Ba4Sb2O (P21/m) / r2SCAN / E$_{g}$ (r2SCAN, no SOC): 1.19 eV
La2Pd4Zn3Ga (P-4m2) / r2SCAN / formation energy per atom: -0.7 eV per atom
AuIn$_{5}$Se$_{8}$ (C2) / r²SCAN+rVV10 / band center ε_4p − E$_{VBM}$ of occupied Se states: -3.10 eV
CaIrPtGe$_{2}$ (P4/nmm) / r2SCAN / interband ε$_{2}$ at 3 eV: 8.0 / interband ε$_{2}$ at 5 eV: 6.6
hexagonal RbNiF3 (P63/mmc) / r²SCAN+U / formation energy per atom: -2.6 eV per atom
Y$_{4}$Ga$_{2}$O (I4/mmm) / r2SCAN / interband ε$_{2}$ at 0.5 eV: 23 / interband ε$_{2}$ at 0.75 eV: 33 / interband ε$_{2}$ at 1 eV: 34 / interband ε$_{2}$ at 1.25 eV: 32 / interband ε$_{2}$ at 1.5 eV: 27 / interband ε$_{2}$ at 2 eV: 15
HfRhPtIn (F$\bar{4}$3m) / r2SCAN / avg. Bader vol. (Hf): 12.7 Å³ / avg. Bader vol. (Rh): 19.1 Å³ / avg. Bader vol. (Pt): 21.8 Å³ / avg. Bader vol. (In): 15.4 Å³
Rb$_{2}$Ga$_{3}$ (I4/mmm) / HSE06 / computed band gap: 0.5 eV